Computed values

formula  space group  case  functional  remark  result
YAG (Al5O12Y3)  No. 230  substitutional Pd impurity at the Al site, 16a site, CN = 6 (O), d_avg = 1.92 Å  DD-RSH-CAM  -  shortest Pd–O bond length, q = -2 2.24 Å; off-center distance of the Pd dopant, charge state -2 0.00 Å; shortest Pd–O bond length, q = -3 2.05 Å; off-center distance of the Pd dopant, charge state -3 1.06 Å
alpha-quartz GeO2  No. 152  substitutional Pd impurity at the Ge site  r²SCAN  -  shortest Pd–O bond length, q = +4 1.81 Å; off-center distance of the Pd dopant, charge state +4 1.99 Å; shortest Pd–O bond length, q = +3 1.87 Å; off-center distance of the Pd dopant, charge state +3 1.63 Å; shortest Pd–O bond length, q = +1 1.85 Å; off-center distance of the Pd dopant, charge state +1 0.24 Å
paratellurite (O2Te)  -  substitutional Pd impurity at the Te site  r²SCAN  this charge state isn't settled  shortest Pd–O bond length, q = 0 1.93 Å; off-center distance of the Pd dopant, charge state 0 0.23 Å; shortest Pd–O bond length, q = -1 1.96 Å; off-center distance of the Pd dopant, charge state -1 0.44 Å; shortest Pd–O bond length, q = -2 2.02 Å; off-center distance of the Pd dopant, charge state -2 0.62 Å